Calculated properties

LaScPd2 (P4/mmm) by BEEF-vdW -> density of states within about 0.2 eV of the Fermi level 0.999 states/eV per atom, mean Fermi velocity 3.927 10⁵ m/s
AlMgLiO3 (Imm2, #44) by r²SCAN -> formation energy -2.99 eV/atom
ordered Zn0.5Cd0.5Se (P3m1, #156), 2 + 2 superlattice by Stillinger-Weber (force field) -> volume 25.1 Å³/atom
Zn4Ni2Mn (R-3m, #166) by GGA-PBEsol -> volume 12.6 Å³/atom
Pd2TaP2 (P-3m1, #164) by HSEsol (remark: without LO-TO splitting) -> highest zone-center phonon 359 cm-1
ordered In0.4Ga0.6As0.6P0.4 (R3m, #160) by PET-OMat-S (machine-learned potential) -> elastic constant C44 30.46 GPa, Poisson's ratio (Hill average) 0.256, Vickers hardness (empirical estimate) 5.087 GPa, longitudinal speed of sound in a polycrystal 4.609 km/s, transverse speed of sound in a polycrystal 2.638 km/s, elastic Debye temperature 298.9 K
Cd6S5Se (P3m1, #156) by PET-MAD-S 1.6 (machine-learned potential) -> formation energy -0.81 eV/atom
BaSr3Mg2Sb4 (Cm) by vdW-DF -> formation energy -1.06 eV/atom
AlIn2AsSb2 (P3m1, #156) by optB86b-vdW (remark: doubtful: it includes the strain energy of another functional's geometry) -> formation energy -0.13 eV/atom
TiB3 (C2/m, #12) by GGA-PBEsol -> density of states within about 0.2 eV of the Fermi level 0.205 states/eV per atom
Ta2MgC (R3m, #160) by MACE-MPA-0 (machine-learned potential) -> lowest optical phonon at the zone centre (negative if imaginary) 105.8 cm⁻¹
MgOsO4 (Pnc2) by MACE-MPA-0 (machine-learned potential) -> volume 11.0 Å³/atom
CaSnS2 (P4/mmm) by RPA@r2SCAN -> formation energy -1.49 eV/atom
NiCo2FeN (P4/mmm, #123) by GGA-PBEsol -> bulk modulus 236 GPa
ordered Bi2Se0.5Te2.5 (C2/m, #12) by SevenNet-0+D3(BJ) (machine-learned potential) -> formation energy -0.29 eV/atom
WSnCu6Se4S4 (Imm2, #44), +2.4% biaxial strain in the (010) plane by HSE06 -> calculated band gap 1.30 eV